Calculated properties

Boltzmann equation in PET-MAD, on a structure that the potential relaxed and DFT didn't run on hexagonal Y2Zn3P4 (P6_3/mmc, No. 194), temperature: 300 finished: off-diagonal share of the lattice thermal conductivity at 300 K in an MLIP-based BTE calculation = 4 %, 4ph share of the total scattering rate of heat-carrying phonons at 300 K (phonon BTE with an ML potential) = 11 %, cutoff MFP giving half of the total lattice thermal conductivity at 300 K by the BTE with a machine-learned force field = 15.9 nm
r2SCAN+rVV10 run on Cs2GeBr2F4 (I4/mmm) finished: atomic volume = 23.5 A^3/atom
r²SCAN run on orthorhombic Ca2WO5 (Pna2_1, No. 33) finished: E_f = -2.95 eV per atom
r²SCAN run on tetragonal Li2V8Au3H7 (I-4m2, No. 119) finished: highest zone-centre vibrational wavenumber excluding the longitudinal-optical (LO) shift = 1603 1/cm, lowest optic-mode frequency ω_opt,min = 22 1/cm, in-phase vibration frequency of H and its periodic replicas = 1428 1/cm
r2SCAN+rVV10 run on monoclinic Li2SnO2 (P2_1/m, No. 11) (remark: without LO-TO splitting) finished: highest-frequency Γ mode without LO–TO splitting = 799 1/cm
r²SCAN run on monoclinic Ag2TaNbO6 (P2_1/c, No. 14) finished: E_f = -2.15 eV per atom
PBEsol run on YRu2Si2 (I4/mmm) finished: mass density = 7.09 g/cm^3, density of states at the Fermi level = 0.49 per eV per atom
phonons alone in r2SCAN, at 300 K run on orthorhombic NbH (Cccm, No. 66) finished: mean free path of conduction electrons at 300 K with the r2SCAN meta-GGA = 13.8 nm